DFT results

Crystal & Space group & System & Theory & Bader charge of Lu (ground state) [e] \\
\hline
monoclinic HfO2 & P21/c & Lu on Hf's site next to W on Hf's site, charge +1, atom: Lu with 7 O at 2.13 to 2.35 Å, part of the defect & r²SCAN & 2.21 \\